{"compound": "MnGeTe2", "space_group": "Pm, no. 6", "method": "r2SCAN+rVV10", "electron effective mass [m_e]": 0.19}
{"compound": "Sn2Cs2O3", "space_group": "P21, no. 4", "method": "r2SCAN+rVV10", "electron effective mass [m_e]": 0.73}
{"compound": "BeSr3O4", "space_group": "R-3c, no. 167", "method": "r²SCAN", "electron effective mass [m_e]": 0.48}
{"compound": "Ga4P3HS", "space_group": "Pmn21, no. 31", "method": "r2SCAN+D4", "electron effective mass [m_e]": 0.61}